Ag3NO3S (#161) | r²SCAN (remark: doubtful) | orientationally averaged effective hole mass (harmonic average) 2.030 m0
CsYSnCl6 (P312) | GGA-PBEsol (remark: without LO-TO splitting) | highest phonon wavenumber at q = 0 (without LO–TO splitting) 252 cm⁻¹
BaPt2Ga2 (#139) | vdW-DF2 | V/N 24.5 Å^3/atom
ordered CuGa0.5Al0.5Se2 (#82), under +5.4% shear between [110] and [001] | r²SCAN | strain energy per atom 8.624 meV per atom | shearing stress (τ) 2.351 GPa
Fe2NiPb (#216) | GGA-PBEsol | K_0 153 GPa
LaNi2SbAs (#63) | HISS | V/N 18.4 Å^3/atom
Ga2S2Te (I41md) | GGA-PBEsol (remark: without LO-TO splitting) | highest phonon wavenumber at q = 0 (without LO–TO splitting) 377 cm⁻¹
Pb2CGe (#186) | r²SCAN | calculated VBM–CBM gap 0.00 eV